AMSET without the carriers' screening of phonons (r2SCAN's bands fitted to HSE06's, with spin-orbit coupling) predicts that Li2GeSe3 (space group Cmc2_1, orthorhombic) has an electron mobility at 600 K (AMSET) of 9 cm² V⁻¹ s⁻¹, a maximum n-type power factor at 600 K (AMSET) of 5.6 μW/(cm K²), a Seebeck coefficient calculated with AMSET at 600 K and an electron concentration of 10¹⁹ cm⁻³ of -427 μV K⁻¹, a ZT at optimal n-type doping (T = 600 K, assumed κL) of 0.30, an electron drift mobility along the second-best axis at T = 600 K from AMSET of 8 cm² V⁻¹ s⁻¹ and a Fröhlich scattering rate for electrons in the pristine material at 600 K of 211.4 per ps. AMSET without the carriers' screening of phonons (r2SCAN's bands fitted to HSE06's, with spin-orbit coupling) predicts that ZrGeTe4 (space group Cmc21) (temperature: 600, bands: hse06, carriers: electrons, doping: 19) has an electron mobility at 600 K (AMSET) of 78 cm² V⁻¹ s⁻¹, an electron drift mobility along the second-best axis at T = 600 K from AMSET of 67 cm² V⁻¹ s⁻¹, a relative contribution of polar optical phonons to electron scattering in the pure crystal at 600 K of 91 %, a Fröhlich scattering rate for electrons in the pristine material at 600 K of 45.0 per ps, an AMSET-calculated mobility at 600 K for an electron concentration of 10¹⁹ cm⁻³ of 61 cm² V⁻¹ s⁻¹ and an electron conductivity σn at 600 K (10¹⁹ electrons/cm³, AMSET) of 98 S/cm.